Computed values

Calculations on orthorhombic Ba1 Bi1 Cu1 S2 Se1 (Cmcm) with DFT (r2SCAN) yield a mean electron mass of 0.32 m_e.
With PBEsol+DMFT, we obtain for tetragonal niobium selenide Nb₃Se₂ (I4/mmm) (+1% equibiaxial strain in (001)) a largest lasting moment of a d shell in the paramagnet of 0.061 μB, a largest instantaneous moment of a d shell of 1.722 μB and a mass enhancement of the quasiparticles of 1.098.